First-principles data

Crystal, Symmetry, Theory, Remark, Enthalpy of formation [eV/atom]
CIn₂PW₂, No. 38, PET-OMAD-S (machine-learned potential), doubtful: it includes the strain energy of another functional's geometry, 0.19
AlLa₂O₆Y, No. 156, DFT-PBEsol, -, -3.17